We ran GGA-PBEsol on a CuBO₂(110) slab (space group I4̄2d) (9.1 Å thick) and found that its surface formation energy is 0.5 J/m².
We ran HISS on a BaNiCu₂(112̄0) slab (space group R3̄m) (4.2 Å thick) (remark: doubtful: it includes the strain energy of another functional's geometry) and found that its surface formation energy is 0.9 J/m².
When a TaMo₆(100) slab (space group I4/mmm) (6.3 Å thick) is calculated with HISS (remark: doubtful: it includes the strain energy of another functional's geometry), the surface formation energy is 3.9 J/m².
We ran HSEsol on a ScPtIn₂(001) slab (space group Cmcm) (3.8 Å thick) (remark: doubtful: it includes the strain energy of another functional's geometry) and found that its surface formation energy is 1.5 J/m².